Calculated properties

Crystal & Space group & Case & Functional & Remark & Highest phonon wavenumber at q = 0 (without LO–TO splitting) [cm⁻¹] \\
\hline
cadmium tin telluride Cd$_{4}$SnTe$_{5}$ & Imm2, No. 44 & - & MACE-MPA-0+D3(BJ) (machine-learned potential) & doubtful: it relaxed to a cell whose proportions differ from the given one's by over 8%; without LO-TO splitting & 157 \\
hafnium zirconium titanium nitride Hf$_{2}$ZrTi$_{3}$N$_{6}$ & C2/m, No. 12 & pressure: 9 GPa & PBEsol & without LO-TO splitting & 587 \\
tin scandium sulfide Sn$_{2}$Sc$_{2}$S$_{5}$ & P$\bar{3}$m1, No. 164 & - & rVV10 & without LO-TO splitting & 315 \\
SrAg2GaGe & Imm2 & - & PET-MAD-S 1.6 (machine-learned potential) & without LO-TO splitting & 197 \\
La-Cu-In compound LaCuIn$_{3}$ & I4mm, No. 107 & - & PBEsol & without LO-TO splitting & 221 \\
beta-Al$_{2}$TiO$_{5}$ & - & uniaxially strained by +1.2% along [010] & PBEsol & without LO-TO splitting & 859 \\
titanium tantalum zirconium nitride Ti$_{2}$TaZrN$_{4}$ & I4/mmm, No. 139 & - & PBEsol & without LO-TO splitting & 632 \\
CaB$_{2}$GeO$_{6}$ & R$\bar{3}$, No. 148 & - & r²SCAN & without LO-TO splitting & 1247 \\